With r2SCAN+rVV10, we obtain for triclinic NiTe$_{7}$O$_{15}$ (P1) a density of 5.72 g/cm³, an energy above competing phases of 91 meV/atom and a cohesive energy of 3.88 eV/atom.
Calculations on inverse spinel Mg2TiO4 (Imma) with r²SCAN yield a density of 3.56 g/cm³, an energy above competing phases of 26 meV/atom and a cohesive energy of 5.92 eV/atom. In experiments on Mg2TiO4 (cubic, Fd-3m), the density is 3520 kg/m³, or 3.52 g/cm³.
With r²SCAN, we obtain for tetragonal FeCoCu$_{2}$Be$_{3}$ (I4mm) a density of 6.51 g/cm³, a cohesive energy of 4.18 eV/atom and a states at Fermi level of 0.342 per eV per atom.
With r²SCAN, we obtain for rhombohedral Fe$_{3}$GaC (R-3m) a density of 7.34 g/cm³, an energy above competing phases of 134 meV/atom, a cohesive energy of 4.86 eV/atom and a states at Fermi level of 0.45 per eV per atom.
Calculations on FeNbTe2 (P3m1) with r²SCAN yield a density of 6.52 g/cm³, a cohesive energy of 4.22 eV/atom and a states at Fermi level of 0.175 per eV per atom.
With r²SCAN, we obtain for monoclinic BaNi$_{3}$Se$_{4}$ (Pc) a density of 6.13 g/cm³, an energy above competing phases of 44 meV/atom, a cohesive energy of 4.08 eV/atom and a states at Fermi level of 0.16 per eV per atom.
Calculations on tetragonal Zr$_{2}$(BO$_{4}$)(PO$_{4}$) (I-4) with r²SCAN yield a density of 5.29 g/cm³, an energy above competing phases of 168 meV/atom and a cohesive energy of 6.62 eV/atom.
With GGA-PBEsol, we obtain for monoclinic Zr$_{4}$CrCo$_{3}$As$_{4}$ (Pm) a density of 8.25 g/cm³, an energy above competing phases of 43 meV/atom and a states at Fermi level of 0.50 per eV per atom.
Calculations on triclinic Ge$_{3}$MoSe$_{6}$ (P1) with r2SCAN+rVV10 yield a density of 5.17 g/cm³, an energy above competing phases of 21 meV/atom and a cohesive energy of 3.83 eV/atom.
With r2SCAN+rVV10, we obtain for trigonal Ti$_{2}$AuZnSb$_{3}$ (P3m1) a density of 7.95 g/cm³, an energy above competing phases of 78 meV/atom, a cohesive energy of 3.73 eV/atom and a states at Fermi level of 0.49 per eV per atom.
Calculations on GeSbSe4 (R-3m) with r2SCAN+rVV10 yield a density of 5.22 g/cm³, an energy above competing phases of 144 meV/atom, a cohesive energy of 3.07 eV/atom and a states at Fermi level of 0.41 per eV per atom.
Calculations on tetragonal Ti$_{2}$OSe$_{2}$ (P4/mmm) with r2SCAN+rVV10 yield a density of 4.11 g/cm³, an energy above competing phases of 246 meV/atom and a cohesive energy of 5.37 eV/atom.
Calculations on monoclinic BiVO$_{4}$ (bismuth vanadium tetraoxide) (Cc) with r²SCAN yield a density of 6.97 g/cm³, an energy above competing phases of 78 meV/atom and a cohesive energy of 5.09 eV/atom. Measurements on BiVO4 (pucherite, Pbcn) find a density of 6.69 g/cm³.
Calculations on orthorhombic Be$_{4}$O$_{2}$(CON$_{2}$) (Amm2) with r²SCAN yield a density of 2.87 g/cm³, an energy above competing phases of 110 meV/atom and a cohesive energy of 6.01 eV/atom.
Calculations on triclinic MgPtF$_{5}$ (P1) with r²SCAN yield a density of 4.90 g/cm³, an energy above competing phases of 171 meV/atom and a cohesive energy of 4.00 eV/atom.
Calculations on monoclinic In$_{3}$C$_{2}$F (Pm) with r²SCAN yield a density of 5.53 g/cm³, a cohesive energy of 4.48 eV/atom and a states at Fermi level of 0.18 per eV per atom.
With r²SCAN, we obtain for cubic TiMnFeAl (F-43m) a density of 6.07 g/cm³ and a cohesive energy of 4.29 eV/atom.
Calculations on orthorhombic Y$_{4}$As$_{2}$Se$_{3}$ (Cmcm) with r2SCAN+rVV10 yield a density of 5.35 g/cm³, an energy above competing phases of 52 meV/atom and a cohesive energy of 5.49 eV/atom.
With r2SCAN+U, we obtain for tetragonal Li$_{2}$FeF$_{4}$ (P4/mmm) a density of 2.05 g/cm³ and an energy above competing phases of 184 meV/atom.
With r²SCAN, we obtain for trigonal Zn$_{3}$TiO$_{5}$ (P-3c1) a density of 5.24 g/cm³, an energy above competing phases of 83 meV/atom and a cohesive energy of 4.71 eV/atom.
Calculations on orthorhombic Be$_{2}$CON$_{2}$ (Pmc2$_{1}$) with r²SCAN yield a density of 2.84 g/cm³, an energy above competing phases of 25 meV/atom and a cohesive energy of 5.97 eV/atom.
Calculations on BaRuI6 (Pmma) with r²SCAN yield a density of 4.64 g/cm³, an energy above competing phases of 25 meV/atom, a cohesive energy of 2.82 eV/atom and a states at Fermi level of 0.30 per eV per atom.
With r²SCAN, we obtain for cubic MoSi (Pm-3m) a density of 7.41 g/cm³, an energy above competing phases of 392 meV/atom, a cohesive energy of 5.19 eV/atom and a states at Fermi level of 1.15 per eV per atom.
With r²SCAN, we obtain for trigonal CaZrO (P3m1) a density of 4.61 g/cm³, an energy above competing phases of 177 meV/atom, a cohesive energy of 5.51 eV/atom and a states at Fermi level of 0.27 per eV per atom.